h-boron nitride in P63/mmc, Be_B-V_N complex, at the measured lattice, charge -1, spin 1/2, about C2v symmetry, nucleus: Be with 2 N at 1.58 Å, part of the defect, 2.23 Å from the atom with the most spin | r²SCAN on HSE06 geometries (remark: the sign means little, as η is near 1) | quadrupole interaction constant eQV_zz/h for ⁹Be 1.73 MHz